rev-vdW-DF2//r2SCAN+rVV10 run on fluorinated m-HfO2(-111) with 18.3 F/nm², reaction HfBr2* + F* + SiBr4(g) → HfBr3* + SiFBr3(g) at a top Hf atom (originally bonded to 6 F; already out on the surface, 6.3 Å from its lattice site), in a rebuilt form of the surface, 1.31 nm² cell (remark: not checked against measurements; the surface has many rebuilt forms, and lower ones may exist; the surface is metastable, as it has a lower form) finished: reaction energy of the ligand's uptake = -0.19 eV
HSE06-D3(BJ)//r2SCAN+rVV10 run on α-AlF3(01-12), six-coordinated site, reaction Al* + F* + HCOOH(g) → Al(HCOO)* + HF(g) at a top Al atom (originally bonded to 6 F), 1.92 nm² cell (remark: not checked against measurements) finished: reaction energy of the ligand's uptake = -1.06 eV